First-principles data

r²SCAN gives Mn6V5Si (010) (space group Cmmm) (film thickness 6.0 Å) (remark: doubtful) a surface energy of 2.39 J/m2.